{"formula": "orthorhombic NbMnP (0 1 0) surface", "sg": "#62", "case": "5.4-Å-thick slab", "xc": "PBE", "calculated band gap E_g [eV]": 0.00}